Computed values

At the DFT-HSE06 level, Ba2TiSi2O8 (P4bm) shows a computed E_g of 5.9 eV.
At the r²SCAN, without spin-orbit coupling, at 300 K level, Ba3Sn2O7 (I4/mmm) shows an electron DOS mass of 0.39 m_0 and a hole density-of-states effective mass of 9.84 m_0.
According to DFT-HSE06, GaSb3O6 (Cmc21) has a computed min. direct gap of 4.12 eV and a computed fundamental gap including spin–orbit effects of 3.99 eV.
According to DFT-r2SCAN, CoGa2 (P4/mmm) has an atomic volume of 15 A^3/atom.
According to DFT-r2SCAN, an interstitial helium atom in Mg5Ag3 (P4/mmm) (remark: in a cell of 16 atoms) has a binding energy E_b of one inserted He atom of -2.07 eV and a volume change on inserting one He atom of 16.1 Å^3.
At the optB86b-vdW level, Pd2S3 (Pmmn) shows an atomic volume of 21 A^3/atom.
At the DFT-r2SCAN level, SbSiTe3 (R-3) shows a theoretical density of 5.18 g/cc, an energy relative to competing phases of -22 meV/atom and a cohesive energy per atom of 2.95 eV per atom.
At the DFT-r2SCAN level, the (001) surface of LiCu2TaSe4 (P-42m) (remark: may be polar) shows an E_surf of 0.5 J/m2.
At the DFT-r2SCAN level, ScAl2 (Cmmm) shows a B_0 of 86 GPa.
According to r²SCAN+rVV10, Sc2AsTe (R-3m) has a shear modulus of 53 GPa and a Young's modulus of 131 GPa.
At the DFT-r2SCAN level, the (111) surface of Ti2WIn (Fm-3m) shows a work function φ of 4.0 eV.
According to DFT-r2SCAN, the (11-20) surface of Zr5Pb3B (P63/mcm) has an E_surf of 1.4 J/m2.
According to r²SCAN+rVV10, the (-211) surface of Si24Se47S (P1) has an E_surf of 0.1 J/m2.
According to DFT-r2SCAN, a neutral manganese vacancy in HfMnIr2 (P4/mmm) (manganese-rich environment) has a formation enthalpy of 2.7 eV.
According to derived from HSE06, and from the study of self-trapping (r²SCAN, with the carrier's self-interaction removed), with any spin-orbit correction, CaBiTaO5 (P1) has a computed energy gap, corrected for any spin-orbit coupling, minus the depth of the self-trapped hole (STH) state measured from the VBM of 2.51 eV.
According to DFT-r2SCAN, ScTi3N4 (C2/m) has an atomic volume of 10 A^3/atom.